Calculated properties

* clean Si(001)-(2×1) surface, band of the Si-Si stretch of SiH2 bonded to two Si (mixed with the motion of the slab's own bonds; Si-Si stretch of SiH2 bonded to Si; one mode per cell) at the reacting site after the step Si2H6(g) → Si2H5* + H* (at the two atoms of one dimer (bare Si and bare Si)), cell covering 2.4 square nanometres: DFT (PBEsol) (remark: not checked against measurements; the product may have lower forms; rough, from few k-points) infrared band strength per cell, summed over the two in-plane axes 32 km/mol
* amorphous SiO2 with 4.1 OH per nm², band of the Si-H stretch of SiH bonded to two Cl and O (one mode per cell) at the reacting site before the step O-SiHCl2* + H2O → O-SiHCl(OH)* + HCl (earlier: SiHCl3 binds at O-H and loses Cl as HCl), 1.5 nm² cell: DFT (PBEsol) (remark: not checked against measurements; one small patch, and a learned potential made the glass) infrared intensity per cell for polarization perpendicular to the surface 7.0 km/mol
* hydroxylated m-HfO2(-111) with 2.3 terminal and 2.3 bridging OH groups per nm², band of the torsion of OH bonded to Hf (mixed with the Hf-O stretch of OH bonded to Hf; one mode per cell) at the reacting site before the step O-H* + SiMe3Cl → O-SiMe3* + HCl, cell covering 1.3 square nanometres: DFT (PBEsol) (remark: not checked against measurements) infrared intensity per cell for polarization perpendicular to the surface 39 km/mol
* Ge(100)-2×1 saturated with one OH and one H per dimer (OH groups aligned on one side of the row), band of the antisymmetric C-H stretch of CH3 bonded to N (the higher in wavenumber of 2 such; 3 modes per cell) at the reacting site after the step O-H* + Hf(NMe2)4 → O-Hf(NMe2)3* + HNMe2, cell covering 1.3 square nanometres: rev-vdW-DF2 (remark: not checked against measurements; the product may have lower forms) infrared intensity per cell for polarization perpendicular to the surface 2.8 km/mol